Computed values

| Formula | Case | Method | Remark | Result |
|---|---|---|---|---|
| O-precovered Ru(0001) (0.25 ML, hcp sites, 2×2) | C atom (bonded to 2 H, N and C; C-N 1.49 Å, C-C 1.52 Å; one of 2 alike) of intact adsorbed SiH2(NEt2)2, coverage 0.57 per nm² | RPBE ΔSCF on r2SCAN+rVV10 geometries | not checked against measurements; partly dissociated, with a bond stretched by over 18%; at best metastable, as a reacted form is lower; a bond of the surface opens | core-level C 1s binding-energy shift (relative to C bonded to 2 H, N and C in gaseous SiH2(NEt2)2, after adding the adsorbate-free surface's work function) -0.25 eV |
| silanol-terminated SiO2 (α-cristobalite, (101) face) with 4.9 single ≡Si–OH sites per nm² | C atom (in C5H7CuO2; bonded to 3 H and C; one of 2 alike) of the adsorbed product of the step O-H* + Cu(acac)2 → O-Cu(acac)* + Hacac, coverage 0.61 per nm² | PBEsol ΔSCF on r2SCAN+rVV10 geometries | not checked against measurements; the product may have lower forms | C 1s chemical shift referenced to the carbon atom bonded to 4 H in the free CH4 molecule 0.02 eV |
| surface-fluorinated (-111)-oriented monoclinic HfO2 (fluorine areal density 18.3 nm⁻²) | C atom (bonded to 3 H and C, and to Hf of the surface) of intact adsorbed AlMe2(OiPr), coverage 0.76 per nm² | PBEsol ΔSCF on r2SCAN+rVV10 geometries | not checked against measurements; the surface is metastable, as it has a lower form; a bond of the surface opens | C 1s core-level shift with respect to C bound to 3 H and one C in gas-phase dimethylaluminum isopropoxide (DMAI) 1.90 eV |
| bare Ir(111) | C atom (bonded to H, 2 C and Ir; one of 5 alike) of intact adsorbed (1,3-cyclohexadiene)(methylcyclopentadienyl)iridium, coverage 0.98 per nm² | r2SCAN ΔSCF on r2SCAN+rVV10 geometries | not checked against measurements; partly dissociated, with a bond stretched by over 18% | core-level C 1s binding-energy shift (relative to C bonded to H, 2 C and Ir in gaseous Ir(MeCp)(chd), a mean over 5 such atoms, after adding the adsorbate-free surface's work function) -0.29 eV; initial-state part of the C 1s shift (relative to C bonded to H, 2 C and Ir in gaseous Ir(MeCp)(chd), a mean over 5 such atoms, after adding the adsorbate-free surface's work function) 1.96 eV; final-state (screening) part of the C 1s shift (relative to C bonded to H, 2 C and Ir in gaseous Ir(MeCp)(chd), a mean over 5 such atoms, after adding the adsorbate-free surface's work function) -2.25 eV |
| monoclinic ZrO2(-111) hydroxylated to 4.5 bridged OH groups/nm² | C atom (bonded to 2 H, C and Ga; C-C 1.53 Å, C-Ga 1.98 Å; one of 2 alike) of intact adsorbed GaEt3, coverage 0.75 per nm² | PBEsol ΔSCF on r2SCAN+rVV10 geometries | not checked against measurements; a bond of the surface opens | C 1s binding energy shift referenced to C bonded to 2 H, C and Ga in gaseous triethylgallium -1.47 eV |
| bare β-Si3N4 (0001) surface | C atom (bonded to 2 F and C, and to Si of the surface) of intact adsorbed hexafluorobutadiene, coverage 0.67 per nm² | HSE06 ΔSCF on r2SCAN+rVV10 geometries | not checked against measurements; the surface is metastable, as it has a lower form; at best metastable, as a reacted form is lower | C 1s core-level shift (CLS) from the line of C with bonds to 2 F and to C in gas-phase C4F6 -1.86 eV |